DFT results

r2SCAN+D3(BJ) predicts that Sr3Bi2O in Cmcm has a volume of 30.5 Å³/atom.
SCAN0 predicts that Ba2CaAl2P4 in C2/m has a computed band gap of 1.92 eV.
TM predicts that As at the In position in Pd3In in Pm-3m (1 out of 8) (remark: doubtful: it includes the strain energy of another functional's geometry) has a substitution energy of 0.75 eV.
r²SCAN predicts that a neutral vacancy on the W sublattice in V2W in Fd-3m (supercell of 24 atoms, under tungsten-rich conditions) has a formation energy of 5.97 eV.
GGA-PBEsol predicts that a neutral Ag-on-Te antisite in Sc6AgTe2 in P-62m (27-atom cell, from the pure elements) has a formation energy of 2.78 eV.
r²SCAN predicts that Ca8Pd6CuAg in Fmm2 has a formation energy of -0.57 eV/atom.
r²SCAN gives neutral interstitial F in FrPbCO3F in P-6m2 (28-atom host supercell) a largest shift of a host atom of 0.413 Å.
HSE gives Hf2TiPt2NiAl3 in Amm2 a volume of 16.3 Å³/atom.
HSE predicts that Hg2SiTe4 in I-42m has a computed widest gap near the Fermi level of 1.452 eV and a computed gap between filled and empty levels of 1.452 eV.
AM05 predicts that a (100) slab of MnAg3Se4 in I-42m (film thickness 8.8 Å) has a computed band gap of 0.00 eV.
r²SCAN predicts that Mg2AgGeTe4 in I-42m has a density of states within about 0.4 eV of the Fermi level of 0.306 states/eV per atom.
SevenNet-l3i5+D3(BJ) (machine-learned potential) predicts that K5AuI4 in I4/mmm has an elastic constant C44 of 1.13 GPa, a Poisson's ratio (Hill average) of 0.365, a longitudinal speed of sound in a polycrystal of 2.260 km/s, a transverse speed of sound in a polycrystal of 1.042 km/s and an elastic Debye temperature of 100.7 K.